Task: estimate the PBE+D3(BJ) result for an arsenic dopant on a selenium site (As_Se) in MoSeTe (P6₃mc, no. 186) (1/8 substitution).
Answer: length of lattice vector a 3.399 angstrom, lattice constant c 12.91 angstrom, average nearest-neighbor distance at the 3-coordinate dopant site 2.527 angstrom and volume change per atom -1.211 %

Task: estimate the DFT-PBE result for Zn2SnGeO6 (R3) (remark: doubtful: it includes the strain energy of another functional's geometry).
Answer: enthalpy of formation -1.48 eV/atom

Task: estimate the PET-OMAD-S (machine-learned potential) result for a neutral vacancy on the nitrogen sublattice (V_N) (next to 4 Hf and 2 Zr) in HfZr₂N₃ (I4/mmm, no. 139) (relative to the pure elements, supercell of 30 atoms).
Answer: formation energy 3.43 eV

Task: estimate the DFT-PBEsol result for MnHgSSe (P3m1, no. 156).
Answer: net magnetic moment μ 1.24 μB/atom

Q: What does DFT-PBE give for ordered Si₀.₅Ge₀.₄Sn₀.₁ (Imm2, no. 44)?
A: The calculated gap between the highest occupied and lowest unoccupied levels is 0.065 eV.

Q: What does MACE-MPA-0 (machine-learned potential) give for Ni₃AgZn₄ (Cmmm, no. 65)?
A: The V/N is 13.1 Å³/atom.

Q: What does SevenNet-l3i5 (machine-learned potential) give for Mg₈ZnCdO₁₀ (R3̄m, no. 166)?
A: The modulus of rigidity (Hill average) is 83.96 GPa, the polycrystalline Young's modulus (Hill) is 211.4 GPa, the elastic stiffness coefficient c11 is 269.1 GPa, the elastic stiffness coefficient c12 is 87.97 GPa, the elastic stiffness coefficient c13 is 77.79 GPa and the elastic stiffness coefficient c33 is 291.9 GPa.

Task: estimate the DFT (r2SCAN) result for the WMo₂ (1 0 0) surface (Fmmm, no. 69) (6.3 Å slab).
Answer: near-Fermi-level density of states (DOS, window half-width ≈ 0.2 eV) 1.077 states/eV per atom

Task: estimate the DFT-PBEsol result for the HfVSi (1 0 0) surface (P4/nmm, no. 129) (3.6 Å slab).
Answer: E_vac − EF 4.03 eV

Q: What does MACE-MPA-0 (machine-learned potential) give for the WTiO₄ (1 0 0) surface (Pmn2₁, no. 31) (7.1 Å slab)?
A: The surface energy σ is 1.21 J m-2.

Task: estimate the MACE-MPA-0+D3(BJ) (machine-learned potential) result for NbSeSBr2 (C2/m).
Answer: minimum optical phonon frequency ω_min at the Γ point (imaginary modes negative) 64.71 cm⁻¹

Q: What does DFT-PBE give for the (10-10) surface of PtBi2 (P31m) (17.3 Å film)?
A: The E_vac − EF is 4.14 eV.

Q: What does rev-vdW-DF2 give for NiAs-type vanadium monophosphide (P6₃/mmc, no. 194)?
A: The near-Fermi-level density of states (DOS, window half-width ≈ 0.2 eV) is 0.608 states/eV per atom.

When bulk HfSiO4 (amorphous) is measured, the band gap is 6.0 eV.
Q: What does HSE06@PBE give for the (0 0 1) face of hafnium(IV) silicate (HfSiO₄) (P2₁/c, no. 14) (7.5 Å slab)?
A: The calculated E_gap is 4.93 eV.

Q: What does SCAN give for a chlorine dopant on a sulfur site (Cl_S) (site 3 of 3) in KLaSiS₄ (P2₁/m, no. 11) (x_Cl = 12.5%)?
A: The net μ_spin per cell is 1 Bohr magnetons and the maximum local spin moment is 0.191 Bohr magnetons.

Q: What does DFT-PBEsol give for a copper dopant on a cobalt site (Cu_Co) in B2 CoFe (1/16 substitution)?
A: The substitution energy is 0.67 eV.

Q: What does HSE06@PBE give for Li2TaNbO6 (R3)?
A: The calculated E_gap is 6.04 eV.

Q: What does DFT (r2SCAN) give for Cs₂Rb₃KBr₆ (Cmmm, no. 65)?
A: The V/N is 36.5 Å³/atom.

Task: estimate the GLLB-SC result for a free-standing 2D crystal of SnGeSSe (Pmc2₁, no. 26) (1 monolayer).
Answer: me* 0.55 mₑ

Q: What does PET-OMAD-S (machine-learned potential) give for TaWS2Te2 (Cm) (remark: doubtful: it includes the strain energy of another functional's geometry)?
A: The enthalpy of formation is -0.59 eV/atom.

Q: What does PBE+D3 give for a neutral vacancy on the selenium sublattice (V_Se) (site 3 of 3) in ordered AlSe₀.₇₅S₀.₂₅ (P3m1, no. 156) (relative to the pure elements, supercell of 32 atoms)?
A: The formation energy is 3.37 eV.

Task: estimate the DFT-PBEsol result for the (1 1 0) face of thorium disilicide (ThSi₂) (I4₁/amd, no. 141) (4.3 Å slab).
Answer: surface energy σ 1.26 J m-2

Q: What does DFT-PBE give for K2NO8I (I-4m2)?
A: The density is 2.625 g/cm³, the length of lattice vector a is 5.658 angstrom, the lattice constant c is 13.72 angstrom and the mean separation ⟨d⟩ between potassium and its 4 closest neighbors is 2.961 angstrom.

Task: estimate the DFT (r2SCAN) result for a neutral vacancy on the oxygen sublattice (V_O) (next to 1 Al, 1 Sc and 2 Y) in Y₂ScAlO₆ (R3, no. 146) (40-atom supercell).
Answer: mean radial shift ⟨Δr⟩ of the defect's first neighbours (negative if inward) 0.007 angstrom and max. displacement of host atoms 0.057 angstrom